Computed values

1. Mg3N2 (No. 164), (11-20) plane strained biaxially by +1.5%: DFT (PBEsol) hole conductivity effective mass (directional harmonic mean) 0.377 m₀, total energy per atom referenced to zero strain 2.774 meV atom⁻¹, average in-plane stress (tensile positive) 2.846 GPa
2. Li2MgTiS4 (No. 82): mBEEF (remark: doubtful) hole conductivity effective mass (directional harmonic mean) 1.659 m₀
3. In2ScN3 (No. 156): rSCAN hole conductivity effective mass (directional harmonic mean) 0.501 m₀
4. LiAlSe2 (No. 39): TASK (remark: doubtful) hole conductivity effective mass (directional harmonic mean) 1.216 m₀
5. Cs2LiRhF6 (No. 225): DFT (PBEsol) (remark: doubtful) hole conductivity effective mass (directional harmonic mean) 8.190 m₀
6. CIN (No. 160): TASK (remark: doubtful) hole conductivity effective mass (directional harmonic mean) 2.297 m₀
7. C7H4Br2O (P21/m): DFT-LDA hole conductivity effective mass (directional harmonic mean) 1.271 m₀
8. Ag4CuCl5 (R3m), +1.6% biaxial strain in the (0001) plane: DFT (r2SCAN) hole conductivity effective mass (directional harmonic mean) 1.524 m₀, total energy per atom referenced to zero strain 0.514 meV atom⁻¹, average in-plane stress (tensile positive) 0.295 GPa
9. ordered Sr0.5Ca1.5Si0.5Ge0.5 (No. 8): DFT (r2SCAN) hole conductivity effective mass (directional harmonic mean) 0.471 m₀, energy relative to the Pm ordering -0.001 meV atom⁻¹
10. ordered Mg0.5Cd0.5InCl3 (No. 146): HLE16 hole conductivity effective mass (directional harmonic mean) 2.657 m₀
11. PbZrO3 (Amm2), +1.5% uniaxial strain along [001], other dimensions held: DFT (PBEsol) hole conductivity effective mass (directional harmonic mean) 0.592 m₀, total energy per atom referenced to zero strain 1.766 meV atom⁻¹, uniaxial normal stress (compression negative) 2.548 GPa
12. InGaCdO4 (No. 160), lattice parameters set to InGaZnO4 values: MS2 hole conductivity effective mass (directional harmonic mean) 1.304 m₀
13. KGaSe2 (No. 122): DFT (PBEsol) hole conductivity effective mass (directional harmonic mean) 0.528 m₀, C11 63.53 GPa, C12 23.59 GPa, C13 18.77 GPa, C33 22.13 GPa
14. KAgC2N2 (No. 166), -3% [1-100] uniaxial strain: TASK (remark: doubtful) hole conductivity effective mass (directional harmonic mean) 3.337 m₀
15. ordered MgTe0.2Se0.8 (No. 71), (100) in-plane biaxial strain of +2%, no out-of-plane cell relaxation: vdW-DF hole conductivity effective mass (directional harmonic mean) 0.421 m₀
16. FeN3O3Br (No. 186): HSE06+D3 (remark: doubtful) hole conductivity effective mass (directional harmonic mean) 4.765 m₀
17. C10H7F2N3O (P-1), at 1.5 GPa: rVV10 (remark: doubtful) hole conductivity effective mass (directional harmonic mean) 1.926 m₀
18. Hf2N2Se (P63/mmc), +0.8% biaxial strain in the (0001) plane: MS0 hole conductivity effective mass (directional harmonic mean) 0.410 m₀, total energy per atom referenced to zero strain 1.793 meV atom⁻¹, average in-plane stress (tensile positive) 2.798 GPa
19. Ca2MnS3 (No. 164), lattice parameters set to Ca2MgS3 values: DFT (r2SCAN) hole conductivity effective mass (directional harmonic mean) 0.590 m₀, isotropic shear modulus μ (Hill approximation) 39.70 GPa, aggregate Young's modulus Y (VRH) 99.76 GPa, C11 119.3 GPa, C12 44.84 GPa, C13 41.62 GPa
20. Cu2ZnSnS4 (No. 31): DFT (r2SCAN) hole conductivity effective mass (directional harmonic mean) 0.350 m₀
21. HfZr2S5Te (No. 1), (001) plane strained biaxially by -1%: rev-vdW-DF2 hole conductivity effective mass (directional harmonic mean) 0.333 m₀, total energy per atom referenced to zero strain 2.252 meV atom⁻¹, average in-plane stress (tensile positive) -1.427 GPa
22. MgPb2SSe2 (No. 36): DFT (PBEsol) hole conductivity effective mass (directional harmonic mean) 0.202 m₀
23. C6H2F4O2 (No. 14), (010) plane strained biaxially by +3%: rVV10 (remark: doubtful) hole conductivity effective mass (directional harmonic mean) 7.499 m₀
24. CO2 (No. 136): sX-LDA (remark: doubtful) hole conductivity effective mass (directional harmonic mean) 3.240 m₀
25. CuGa2PS2 (No. 119), +1.5% [001] uniaxial strain: DFT-LDA hole conductivity effective mass (directional harmonic mean) 0.233 m₀, total energy per atom referenced to zero strain 1.099 meV atom⁻¹, uniaxial normal stress (compression negative) 1.255 GPa
26. GaB2NP2 (No. 156): DFT (r2SCAN) hole conductivity effective mass (directional harmonic mean) 0.359 m₀, isotropic shear modulus μ (Hill approximation) 141.1 GPa, aggregate Young's modulus Y (VRH) 331.5 GPa, C11 382.6 GPa, C12 67.13 GPa
27. PbSrTi2O6 (No. 123), 6 GPa: DFT (r2SCAN) (remark: doubtful) hole conductivity effective mass (directional harmonic mean) 1.370 m₀
28. hexagonal GeO2: GLLB-SC (remark: doubtful) hole conductivity effective mass (directional harmonic mean) 5.586 m₀
29. Pb7S6Se (No. 148): DFT (r2SCAN) (remark: doubtful) hole conductivity effective mass (directional harmonic mean) 0.149 m₀
30. LaAlSiO (No. 186), 7.5 GPa: DFT (r2SCAN) hole conductivity effective mass (directional harmonic mean) 0.770 m₀
31. Li4SnS4 (No. 121): DFT (PBEsol) (remark: doubtful) hole conductivity effective mass (directional harmonic mean) 0.750 m₀
32. MgIn2Se2Te2 (No. 5), (001) in-plane biaxial strain of -3.6%, no out-of-plane cell relaxation: DFT (PBEsol) hole conductivity effective mass (directional harmonic mean) 0.172 m₀, total energy per atom referenced to zero strain 21.56 meV atom⁻¹, average in-plane stress (tensile positive) -3.341 GPa